First-principles data

crystal; case; method; remark; log10 of the relative uptake rate on Co(0001) versus SiO2 at 150 °C; log10 of the relative uptake rate on Co(0001) versus SiO2 at 250 °C; log10 of the relative uptake rate on Co(0001) versus SiO2 at 350 °C
clean Co(0001) vs. amorphous SiO2 with 4.1 OH/nm²; initial uptake of bis(tert-butylimido)bis(dimethylamido)molybdenum with no inhibitor, precursor at 10 Pa; transition-state theory on optB88-vdW//r²SCAN+rVV10 (no better than guessing on published processes); "r2SCAN+rVV10 missed its lab check on sticking probabilities; first steps on ideal surfaces, not a film's selectivity; one patch of a glass that a learned potential made; the slab has a lower form; this approach missed its lab check on selectivity; uptake on Co(0001) may be too high; uptake on SiO2 may be too high"; 0.0; 0.0; 0.0